Simulation summary

Formula & Space group & System & Theory & Remark & Result \\
\hline
YIrZn & No. 63 & Pt_Ir center, substituted fraction x = 1/12 & DFT-r2SCAN & - & D(E) averaged from about 0.4 eV below to about 0.4 eV above EF 0.452 states/eV per atom \\
Fe12Ga2SiGe & I4/mmm & - & EV93 & - & D(E) averaged from about 0.4 eV below to about 0.4 eV above EF 0.816 states/eV per atom; degree of spin polarisation around EF -28.24 %; largest on-site spin moment 2.512 Bohr magnetons \\
MnRh4AuGa2 & No. 123 & - & DFT-r2SCAN & - & D(E) averaged from about 0.4 eV below to about 0.4 eV above EF 0.754 states/eV per atom; degree of spin polarisation around EF 27.71 %; largest on-site spin moment 3.439 Bohr magnetons \\
HfTi2C3 & No. 139 & - & DFT-PBEsol & - & D(E) averaged from about 0.4 eV below to about 0.4 eV above EF 0.155 states/eV per atom \\
BaAlP2O8 & No. 164 & Te_P center, doped with 25% tellurium & DFT-PBEsol & - & D(E) averaged from about 0.4 eV below to about 0.4 eV above EF 0.379 states/eV per atom \\
Ba2Pd3AuSn4 & No. 115 & Vac_Sn (q = 0) center (site 1 of 3), 30-atom host supercell & DFT-HSE06 & - & D(E) averaged from about 0.4 eV below to about 0.4 eV above EF 0.472 states/eV per atom \\
Nb5Fe4Si4 & No. 87 & - & DFT (LDA) & - & D(E) averaged from about 0.4 eV below to about 0.4 eV above EF 0.706 states/eV per atom \\
Ca2Ir5B4 & No. 69 & Ni_Ir center (site 3 of 3), substituted fraction x = 1/15 & DFT-HSE06 & - & D(E) averaged from about 0.4 eV below to about 0.4 eV above EF 0.200 states/eV per atom \\
Ti3Nb3Si4 & No. 38 & Mn_Ti center (6-fold site), substituted fraction x = 1/9 & DFT-HSE06 & - & D(E) averaged from about 0.4 eV below to about 0.4 eV above EF 0.286 states/eV per atom; degree of spin polarisation around EF 11.00 %; total magnetization of the cell 2.823 Bohr magnetons; largest on-site spin moment 3.595 Bohr magnetons \\
RhCu2In & No. 123 & Ru_Rh center, substituted fraction x = 1/8 & DFT-PBEsol & - & D(E) averaged from about 0.4 eV below to about 0.4 eV above EF 0.340 states/eV per atom \\
TiRhAs & No. 62 & Sc_Ti center, substituted fraction x = 1/8 & DFT-r2SCAN & - & D(E) averaged from about 0.4 eV below to about 0.4 eV above EF 0.463 states/eV per atom \\
La5Ru2Ga & No. 69 & Zn_Ga center, substituted fraction x = 1/4 & DFT-r2SCAN & doubtful: the cells may differ in a second way, such as a distortion that only some of them made, so their differences needn't come from the stated change & D(E) averaged from about 0.4 eV below to about 0.4 eV above EF 0.841 states/eV per atom \\
Ba2TiRuO6 & I4/mmm & neutral O interstitial, 30-atom cell & BLYP & - & D(E) averaged from about 0.4 eV below to about 0.4 eV above EF 0.280 states/eV per atom; degree of spin polarisation around EF -49.74 %; total magnetization of the cell 5.999 Bohr magnetons; largest on-site spin moment 1.398 Bohr magnetons \\
Ca3Ni7Si2 & No. 12 & - & DFT-HSE06 & - & D(E) averaged from about 0.4 eV below to about 0.4 eV above EF 0.357 states/eV per atom \\
Mg12RhIn3 & No. 123 & Tl_In center (site 2 of 2), substituted fraction x = 1/6 & DFT-r2SCAN & - & D(E) averaged from about 0.4 eV below to about 0.4 eV above EF 0.407 states/eV per atom \\
NbW3S8 & Pm & - & rev-vdW-DF2 & - & D(E) averaged from about 0.4 eV below to about 0.4 eV above EF 0.281 states/eV per atom \\
Ca2Ag4ZnAl3 & No. 115 & Vac_Ag (q = 0) center (site 3 of 3), 30-atom host supercell & SG4 & - & D(E) averaged from about 0.4 eV below to about 0.4 eV above EF 0.488 states/eV per atom \\
Sc5Si3 & No. 193 & Sb_Sc center (15-fold site), substituted fraction x = 1/20 & HSE03 & - & D(E) averaged from about 0.4 eV below to about 0.4 eV above EF 0.497 states/eV per atom \\
ordered Sn0.125Ge0.875 & No. 12 & Tl_Sn center, substituted fraction x = 1/4 & DFT-HSE06 & - & D(E) averaged from about 0.4 eV below to about 0.4 eV above EF 0.118 states/eV per atom \\
ordered SnSi2.5Ge0.5C3 & No. 8 & - & DFT-PBEsol & - & D(E) averaged from about 0.4 eV below to about 0.4 eV above EF 0.099 states/eV per atom \\
PdZn5 & P-62m & - & HISS & - & D(E) averaged from about 0.4 eV below to about 0.4 eV above EF 0.206 states/eV per atom \\
AgInSeTe & No. 160 & As_Te center, substituted fraction x = 1/7 & DFT-r2SCAN & - & D(E) averaged from about 0.4 eV below to about 0.4 eV above EF 0.253 states/eV per atom \\
SrCrNiP2 & No. 119 & - & DFT-HSE06 & - & D(E) averaged from about 0.4 eV below to about 0.4 eV above EF 0.416 states/eV per atom \\
LaCo4B4 & No. 86 & Lu_La center, substituted fraction x = 1/4 & mBEEF & - & D(E) averaged from about 0.4 eV below to about 0.4 eV above EF 0.479 states/eV per atom \\
Cr3N & No. 149 & He_i (q = 0) center, 24-atom host supercell & MS1 & - & D(E) averaged from about 0.4 eV below to about 0.4 eV above EF 0.753 states/eV per atom \\
rock-salt InAs & Fm-3m & Bi substituting for As, 1 in 16 & DFT-PBEsol & doubtful & D(E) averaged from about 0.4 eV below to about 0.4 eV above EF 0.536 states/eV per atom \\
D022 TaAl3 & - & Pt_Al center (site 2 of 2), substituted fraction x = 1/27 & optB86b-vdW & - & D(E) averaged from about 0.4 eV below to about 0.4 eV above EF 0.279 states/eV per atom \\
V2Sn3Te10 & C2/m & - & DFT-r2SCAN & - & D(E) averaged from about 0.4 eV below to about 0.4 eV above EF 0.560 states/eV per atom; degree of spin polarisation around EF 22.23 %; largest on-site spin moment 1.804 Bohr magnetons \\
La8SnSb3Te4 & R-3m & neutral Te vacancy (site 1 of 2), 32-atom cell & DFT-HSE06 & - & D(E) averaged from about 0.4 eV below to about 0.4 eV above EF 0.384 states/eV per atom \\
VPt12Au3 & No. 123 & Va_Au (q = 0) center (site 2 of 2), 32-atom host supercell & DFT-PBEsol & - & D(E) averaged from about 0.4 eV below to about 0.4 eV above EF 1.083 states/eV per atom; degree of spin polarisation around EF 1.91 %; largest on-site spin moment 0.471 Bohr magnetons \\
Zr3AlC2 MAX phase & - & P_C center, substituted fraction x = 1/12 & SG4 & - & D(E) averaged from about 0.4 eV below to about 0.4 eV above EF 0.314 states/eV per atom \\
Zr3VN4 & No. 166 & Co_V center, substituted fraction x = 1/4 & DFT-r2SCAN & - & D(E) averaged from about 0.4 eV below to about 0.4 eV above EF 0.360 states/eV per atom; degree of spin polarisation around EF 21.29 %; total magnetization of the cell 9.178 Bohr magnetons; largest on-site spin moment 2.238 Bohr magnetons \\